## cyclo[CH2CH2CH2CH2CH2CH2] adsorbed on Si-terminated Mo5Si3(110)
r2SCAN+rVV10//rev-vdW-DF2 results
remark: the same calculation in rev-vdW-DF2 missed its lab check on binding energies
harmonic Gibbs free energy of adsorption at 10 Pa and 200 °C: 0.58 eV
harmonic Gibbs free energy of adsorption at 10 Pa and 300 °C: 0.80 eV
harmonic Gibbs free energy of adsorption at 10 Pa and 400 °C: 1.02 eV

## SiFI3 adsorbed on Si/Ti-terminated Ti5Si3(0001)
rev-vdW-DF2 results
remark: this method missed its lab check on binding energies; some starts fell apart, so it may be short-lived
harmonic Gibbs free energy of adsorption at 10 Pa and 200 °C: -0.71 eV
harmonic Gibbs free energy of adsorption at 10 Pa and 300 °C: -0.46 eV
harmonic Gibbs free energy of adsorption at 10 Pa and 400 °C: -0.22 eV